crystal  space group  case  measured  method  remark  result
tetragonal Mg-Pd-Al compound MgPd5Al4  P4/mmm, #123  -  -  HSE06  -  density of electronic states g(E) within roughly 0.2 eV on either side of the Fermi level 0.270 states/eV per atom
Hf2Ni4ZnAl  P-3m1  -  -  HSE06  -  density of electronic states g(E) within roughly 0.2 eV on either side of the Fermi level 0.517 states/eV per atom
ScFe2Ga4  I4/mmm  at 8 GPa  -  SCAN+rVV10  -  density of electronic states g(E) within roughly 0.2 eV on either side of the Fermi level 0.421 states/eV per atom; spin polarisation in the vicinity of the Fermi level -20.77 %; largest atomic spin magnetic moment 2.223 μB
orthorhombic MgLa3N (magnesium lanthanum nitride)  Pmmm, #47  -3% isotropic strain within the (010) plane  -  v2-sregTM  -  density of electronic states g(E) within roughly 0.2 eV on either side of the Fermi level 1.022 states/eV per atom
WIr2Co  P4/mmm  -  -  PBEsol  -  density of electronic states g(E) within roughly 0.2 eV on either side of the Fermi level 0.853 states/eV per atom; mean Fermi velocity ⟨vF⟩ 3.391 10⁵ m/s; relative energy vs. the Cmcm polymorph 83.62 meV per atom
tetragonal Ca-Pd-Ag-Ga compound Ca2Pd3AgGa4  P-4m2, #115  +0.5% isotropic strain within the (001) plane  -  PBEsol  -  density of electronic states g(E) within roughly 0.2 eV on either side of the Fermi level 0.509 states/eV per atom; avg. in-plane stress (+ = tension) 0.277 GPa
orthorhombic Zr3MoRu2Si3 (zirconium molybdenum ruthenium silicide)  Amm2, #38  uniaxial [001] strain of -1%  -  optB88-vdW  doubtful: the average over energy may be far from the value at the Fermi level itself, and can even change the other way  density of electronic states g(E) within roughly 0.2 eV on either side of the Fermi level 0.366 states/eV per atom
rhombohedral CsMnF6 (cesium manganese fluoride)  R-3m, #166  -  -  MS2  doubtful: the average over energy may be far from the value at the Fermi level itself, and can even change the other way  density of electronic states g(E) within roughly 0.2 eV on either side of the Fermi level 0.619 states/eV per atom
orthorhombic yttrium monocarbide  Cmcm, #63  same cell size and shape as YB  -  HISS  -  density of electronic states g(E) within roughly 0.2 eV on either side of the Fermi level 0.412 states/eV per atom; mean Fermi velocity ⟨vF⟩ 4.985 10⁵ m/s
monoclinic Zr2HfSTe5  Cm, #8  +0.5% isotropic strain within the (001) plane  -  r2SCAN+rVV10  -  density of electronic states g(E) within roughly 0.2 eV on either side of the Fermi level 0.174 states/eV per atom
monoclinic VSn2S4Te2  Cm, #8  -  -  r2SCAN+SOC  -  density of electronic states g(E) within roughly 0.2 eV on either side of the Fermi level 0.328 states/eV per atom
orthorhombic Fe-Pb compound Fe5Pb  Cmmm, #65  -  -  r2SCAN  -  density of electronic states g(E) within roughly 0.2 eV on either side of the Fermi level 0.663 states/eV per atom; spin polarisation in the vicinity of the Fermi level -53.15 %; largest atomic spin magnetic moment 2.821 μB
Sc3Sb2Te  P-3m1  -  -  TPSS  -  density of electronic states g(E) within roughly 0.2 eV on either side of the Fermi level 0.376 states/eV per atom
cubic Ti-Ta-Fe-Co compound TiTaFeCo  F-43m, #216  -3% isotropic strain within the (001) plane  -  r2SCAN+SOC  -  density of electronic states g(E) within roughly 0.2 eV on either side of the Fermi level 0.622 states/eV per atom; largest atomic spin magnetic moment 1.306 μB; highest atom-resolved orbital moment mL in absolute value 0.055 μB
orthorhombic Ba-Ir-Cu-Ga compound Ba2IrCuGa4  Amm2, #38  same cell size and shape as Ba2IrCuAl4  -  SOGGA  -  density of electronic states g(E) within roughly 0.2 eV on either side of the Fermi level 0.573 states/eV per atom
CrB-type vanadium monoboride  Cmcm, #63  -  -  LDA  -  density of electronic states g(E) within roughly 0.2 eV on either side of the Fermi level 0.312 states/eV per atom; mean Fermi velocity ⟨vF⟩ 3.971 10⁵ m/s
In2BPAs2  Imm2  -  -  OFR2  -  density of electronic states g(E) within roughly 0.2 eV on either side of the Fermi level 0.050 states/eV per atom
tetragonal Y5NiSe4 (yttrium nickel selenide)  I4/m, #87  -  -  HISS  -  density of electronic states g(E) within roughly 0.2 eV on either side of the Fermi level 0.534 states/eV per atom
NaCl-type neptunium monophosphide  -  -  ordered moment 2.3 μB (NaCl type, for Np, larger of two moments in 3+3- structure)  HSE06  -  density of electronic states g(E) within roughly 0.2 eV on either side of the Fermi level 0.610 states/eV per atom; spin polarisation in the vicinity of the Fermi level 61.39 %; largest atomic spin magnetic moment 3.293 μB
trigonal Pt2TiS2Se4  P3m1, #156  external pressure of 0.5 GPa  -  r2SCAN+D3(BJ)  -  density of electronic states g(E) within roughly 0.2 eV on either side of the Fermi level 0.223 states/eV per atom
BaSbAs  P21/m  -  -  OFR2  doubtful  density of electronic states g(E) within roughly 0.2 eV on either side of the Fermi level 0.317 states/eV per atom
hcp iron  P63/mmc, #194  uniaxial [1-100] strain of +2%  -  TM  -  density of electronic states g(E) within roughly 0.2 eV on either side of the Fermi level 1.219 states/eV per atom; mean Fermi velocity ⟨vF⟩ 3.535 10⁵ m/s; ΔE vs. the undeformed cell 6.284 meV per atom; σ (uniaxial, tension positive) 9.898 GPa
tetragonal Fe-Co-Zn compound FeCo3Zn4  P4/mmm, #123  -1.5% isotropic strain within the (001) plane  -  r2SCAN  -  density of electronic states g(E) within roughly 0.2 eV on either side of the Fermi level 0.435 states/eV per atom; spin polarisation in the vicinity of the Fermi level -29.98 %; largest atomic spin magnetic moment 2.696 μB; ΔE vs. the undeformed cell 3.386 meV per atom; avg. in-plane stress (+ = tension) -2.667 GPa
monoclinic Nb-Ru-Ag compound Nb4Ru5Ag  C2/m, #12  -  -  LDA (VWN)  -  density of electronic states g(E) within roughly 0.2 eV on either side of the Fermi level 0.621 states/eV per atom
cubic U-Ni-In compound UNi4In  F-43m, #216  uniaxial [110] strain of +1.5%  -  LDA  -  density of electronic states g(E) within roughly 0.2 eV on either side of the Fermi level 1.550 states/eV per atom; largest atomic spin magnetic moment 0.000 μB
tetragonal Pb2SnZnTe4 (lead tin zinc telluride)  P4/mmm, #123  external pressure of 8 GPa  -  optB88-vdW  -  density of electronic states g(E) within roughly 0.2 eV on either side of the Fermi level 0.221 states/eV per atom
tetragonal Al-Pb compound Al8Pb  I4/mmm, #139  same cell size and shape as Al8Ge  -  SCAN+rVV10  -  density of electronic states g(E) within roughly 0.2 eV on either side of the Fermi level 0.389 states/eV per atom
tetragonal Sr-Ni-Ir-Sn compound SrNiIrSn2  P4/nmm, #129  -  -  OFR2  -  density of electronic states g(E) within roughly 0.2 eV on either side of the Fermi level 0.612 states/eV per atom
hexagonal La2AuZnSi2 (lanthanum gold zinc silicide)  P-6m2, #187  -  -  r2SCAN  -  density of electronic states g(E) within roughly 0.2 eV on either side of the Fermi level 0.749 states/eV per atom
rhombohedral cobalt metastannate  R-3, #148  uniaxial [0001] strain of -1%  -  PBEsol  -  density of electronic states g(E) within roughly 0.2 eV on either side of the Fermi level 0.734 states/eV per atom; spin polarisation in the vicinity of the Fermi level -99.28 %; largest atomic spin magnetic moment 2.571 μB; ΔE vs. the undeformed cell 0.386 meV per atom; σ (uniaxial, tension positive) -1.321 GPa
orthorhombic ordered Co2TaSi1.5Ge0.5  Amm2, #38  same cell size and shape as Co4V2Si3Ge  -  r2SCAN  -  density of electronic states g(E) within roughly 0.2 eV on either side of the Fermi level 0.455 states/eV per atom
rock salt gallium telluride  -  -  -  PBEsol  -  density of electronic states g(E) within roughly 0.2 eV on either side of the Fermi level 0.377 states/eV per atom; mean Fermi velocity ⟨vF⟩ 12.02 10⁵ m/s